Computed values

When IrZrSc2 (Pnma) is calculated with r2SCAN, the volume is 21.7 Å³ per atom.
When SnMnTl2Te4 (I-42m) is calculated with r2SCAN+rVV10, the mean spins with what they induce (Mn) is 5 μB.